With HSE06 (partly with r2SCAN force constants) + T-matrix and Boltzmann transport, we obtain for a germanium dopant on a gallium site in ZnInGaO4 (indium gallium zinc oxide) (space group R3m, rhombohedral) (ordered model, charge +1, no free-carrier scattering, averaged over directions) (remark: the same calculation in r2SCAN missed its lab check on dopants that give free carriers; the defect's scattering is probably a little low; the real, disordered material conducts heat much less well) a defect concentration for a 10% reduction in lattice thermal conductivity at 300 K of 6.2e+20 cm⁻³.
With r2SCAN ΔSCF on r2SCAN+rVV10 geometries, we obtain for a C atom (in C12H15Hf; bonded to 3 C and Hf; one of 2 alike) of the adsorbed product of the step O-Hf(MeCp)2(OMe)* → O-HfH(MeCp)2* + H2C=O (earlier: Hf(MeCp)2Me(OMe) binds at O-H and loses Me as CH4) on α-cristobalite SiO2(101) with 4.9 Q³ silanols/nm² (coverage 0.61 per nm²) (remark: not checked against measurements; the product may have lower forms) a core-level C 1s binding-energy shift (relative to C bonded to 3 C and Hf in gaseous Hf(MeCp)2Me(OMe)) of 0.56 eV, an initial-state part of the C 1s shift (relative to C bonded to 3 C and Hf in gaseous Hf(MeCp)2Me(OMe)) of 1.05 eV and a final-state (screening) part of the C 1s shift (relative to C bonded to 3 C and Hf in gaseous Hf(MeCp)2Me(OMe)) of -0.49 eV.